Simulation summary

W_{i} in 4H-silicon carbide (space group P63mc) was studied in DD-RSH-CAM (remark: a lower state may be missing; a charge may not be stable; this method missed its lab check), where its highest stable charge state equals 4 e.
Pt_{Ge} in tetragonal ordered Ge0.25Si0.75 (space group P-4m2) (ordered alloy) was studied in r2SCAN with HSE06 band edges (remark: this method missed its lab check), where its highest stable charge state equals 1 e.
Gd_{Si} in alpha-silicon nitride (space group P31c) (6c Wyckoff site, 4 N neighbors, mean distance 1.74 Å) was studied in HSE06 (remark: not checked against measurements), where its highest stable charge state equals 1 e and its minimum stable charge q_min equals -1 e.
O_{P} in zinc-blende boron phosphide (space group F-43m) was studied in HSE06 (remark: this method missed its lab check), where its highest stable charge state equals 1 e and its minimum stable charge q_min equals -1 e.
Within r2SCAN+rVV10 with HSE06 band edges, W_{In} in cubic ordered In0.75Al0.25As (space group P-43m) (ordered alloy) (remark: a further charge may be stable; a charge may not be stable) is found to have a highest stable charge state of 2 e.
Within DD-RSH-CAM, P_{i} in tetragonal perovskite PTO (remark: a lower state may be missing; a further charge may be stable; this method missed its lab check) is found to have a highest stable charge state of 5 e and a minimum stable charge q_min of -1 e.
Within DD-RSH-CAM, Pt_{Zr} in tetragonal zirconium dioxide (ZrO2) (space group P42/nmc) (remark: a further charge may be stable; the carriers may be the host's own; a charge may not be stable) is found to have a highest stable charge state of 6 e.
Within r2SCAN with HSE06 band edges, As_{i} in cubic cerium dioxide (remark: a lower state may be missing; a further charge may be stable) is found to have a highest stable charge state of 5 e and a minimum stable charge q_min of 1 e.
Within DD-RSH-CAM, interstitial Zn in As2Se3 (space group C2/m) (remark: a further charge may be stable; a lower state may be missing; this method missed its lab check) is found to have a highest stable charge state of 2 e and a minimum stable charge q_min of 0.00 e.
Within r2SCAN+rVV10 with HSE06 band edges, B_{S} in 2H-molybdenum disulphide (space group P63/mmc) is found to have a highest stable charge state of 0.00 e and a minimum stable charge q_min of -1 e.
Within DD-RSH-CAM, Na_{Al} in zinc-blende aluminum phosphide (remark: a charge may not be stable; a further charge may be stable) is found to have a highest stable charge state of 2 e.
Within r2SCAN with HSE06 band edges, N_{O} in cassiterite (tin dioxide) (remark: a further charge may be stable; this method missed its lab check) is found to have a highest stable charge state of 0.00 e and a minimum stable charge q_min of -1 e.
F substitutional at the Se site of freestanding single-layer 2H-MoSe2 was studied in HSE06 (remark: a charge is only barely stable), where its most positive stable charge state equals 1 e and its most negative thermodynamically stable charge equals -1 e.
Ru_{W} in 2H-tungsten disulfide (space group P63/mmc) was studied in DD-RSH-CAM, where its highest stable charge state equals 1 e.
Sb_{Sn} in inverse spinel zinc orthostannate (space group P4122) was studied in r2SCAN with HSE06 band edges (remark: a further charge may be stable; this method missed its lab check), where its highest stable charge state equals 1 e and its minimum stable charge q_min equals 0.00 e.
Au_{i} in zinc-blende gallium arsenide (space group F-43m) was studied in r2SCAN with HSE06 band edges (remark: a lower state may be missing), where its highest stable charge state equals 1 e and its minimum stable charge q_min equals -1 e.
Cu on Ba's site in rhombohedral BaTiO3 (space group R3m) was studied in DD-RSH-CAM (remark: this method missed its lab check), where its highest stable charge state equals 1 e and its minimum stable charge q_min equals -1 e.
Al_{Ge} in zinc-blende Ge0.5Si0.5 was studied in r2SCAN with HSE06 band edges (remark: this method missed its lab check), where its highest stable charge state equals 0.00 e and its minimum stable charge q_min equals -1 e.
Within r2SCAN with HSE06 band edges, Sn on Zn's site in ZnInGaO4 (space group R3m) (remark: a further charge may be stable) is found to have a highest stable charge state of 2 e and a minimum stable charge q_min of 0.00 e.
Within DD-RSH-CAM, C_{Al} in monoclinic YAl3N4 (space group Cm) (ordered-alloy cell, site 2a, N coordination number 4, mean interatomic distance to these N atoms 1.96 Å) (remark: a further charge may be stable; this method missed its lab check) is found to have a highest stable charge state of 1 e and a minimum stable charge q_min of -1 e.
Ce_{C} in cubic diamond (carbon) was studied in DD-RSH-CAM (remark: not checked against measurements), where its highest stable charge state equals 2 e and its minimum stable charge q_min equals -1 e.
Within r2SCAN with HSE06 band edges, Sn_{As} in CuAu-I Ga0.5Al0.5As (ordered alloy) (remark: a further charge may be stable; this method missed its lab check) is found to have a highest stable charge state of 0.00 e and a minimum stable charge q_min of -1 e.
Ge_{As} in monoclinic arsenic tritelluride (4i Wyckoff site, 6 Te neighbours, mean distance 2.87 Å) was studied in r2SCAN+rVV10 with HSE06 band edges (remark: a further charge may be stable; this method missed its lab check), where its highest stable charge state equals 1 e and its minimum stable charge q_min equals -1 e.
K_{i} in 2H-tungsten diselenide was studied in r2SCAN+rVV10 with HSE06 band edges (remark: a lower state may be missing), where its highest stable charge state equals 1 e and its minimum stable charge q_min equals 0.00 e.